{"formula": "Al2SbAs", "sg": "P-4m2", "xc": "PBE+D3(BJ)", "frequency of the lowest Γ-point optical mode (negative values denote imaginary frequencies) [cm-1]": 75.54}
{"formula": "AlGaPN", "sg": "Pm", "xc": "MACE-MPA-0 (machine-learned potential)", "frequency of the lowest Γ-point optical mode (negative values denote imaginary frequencies) [cm-1]": 106.3}
{"formula": "MgCd₂Zn₃O₆", "sg": "Cm, no. 8", "xc": "MACE-MPA-0 (machine-learned potential)", "frequency of the lowest Γ-point optical mode (negative values denote imaginary frequencies) [cm-1]": 54.30}
{"formula": "YInF6", "sg": "P4/mmm", "xc": "PET-MAD-S 1.6 (machine-learned potential)", "frequency of the lowest Γ-point optical mode (negative values denote imaginary frequencies) [cm-1]": 35.06}
{"formula": "Ga₂NP", "sg": "P3m1, no. 156", "case": "under uniaxial strain of -1.2% in the [0001] direction", "xc": "DFT (PBEsol)", "frequency of the lowest Γ-point optical mode (negative values denote imaginary frequencies) [cm-1]": 86.71}
{"formula": "SrPtAs", "sg": "P6₃/mmc, no. 194", "case": "under uniaxial strain of -3.6% in the [11̄00] direction, other dimensions fixed", "xc": "DFT (PBE)", "frequency of the lowest Γ-point optical mode (negative values denote imaginary frequencies) [cm-1]": 49.49}
{"formula": "InGaN2", "sg": "P3m1", "case": "at 8 GPa", "xc": "PET-MAD-S 1.6 (machine-learned potential)", "frequency of the lowest Γ-point optical mode (negative values denote imaginary frequencies) [cm-1]": 107.4}
{"formula": "Ca₆SnO₈", "sg": "Fm3̄m, no. 225", "xc": "DFT (PBEsol)", "frequency of the lowest Γ-point optical mode (negative values denote imaginary frequencies) [cm-1]": 125.2, "average high-frequency dielectric constant": 3.629}
{"formula": "wurtzite BeO", "case": "ε_biax = -0.5% in the (0001) plane", "experiment": "unstrained BeO (wurtzite, P63mc): electronic permittivity 3", "xc": "DFT (PBEsol)", "frequency of the lowest Γ-point optical mode (negative values denote imaginary frequencies) [cm-1]": 322.4, "average high-frequency dielectric constant": 3.123}
{"formula": "Ge3HfTi2O9", "sg": "P4/mmm", "xc": "MACE-MPA-0 (machine-learned potential)", "frequency of the lowest Γ-point optical mode (negative values denote imaginary frequencies) [cm-1]": -262.7}
{"formula": "Ca₂AlTaO₆", "sg": "P4/mmm, no. 123", "xc": "SevenNet-0 (machine-learned potential)", "frequency of the lowest Γ-point optical mode (negative values denote imaginary frequencies) [cm-1]": -46.14}
{"formula": "SnSiGe₂O₈", "sg": "P2/m, no. 10", "case": "under +3.38% shear between [001] and [010]", "xc": "DFT (PBE)", "frequency of the lowest Γ-point optical mode (negative values denote imaginary frequencies) [cm-1]": 139.6}
{"formula": "InBAl₄N₆", "sg": "P3m1, no. 156", "xc": "PET-MAD-S 1.6 (machine-learned potential)", "frequency of the lowest Γ-point optical mode (negative values denote imaginary frequencies) [cm-1]": 75.74}
{"formula": "trigonal Te", "case": "ε_biax = +0.5% in the (101̄0) plane", "xc": "PBEsol+D3", "frequency of the lowest Γ-point optical mode (negative values denote imaginary frequencies) [cm-1]": 69.37}
{"formula": "MgSiO₃", "sg": "R3c, no. 161", "xc": "MACE-MPA-0 (machine-learned potential)", "frequency of the lowest Γ-point optical mode (negative values denote imaginary frequencies) [cm-1]": 260.3}
{"formula": "MgHgH3F", "sg": "Amm2", "xc": "PET-MAD-S 1.6 (machine-learned potential)", "frequency of the lowest Γ-point optical mode (negative values denote imaginary frequencies) [cm-1]": -768.7}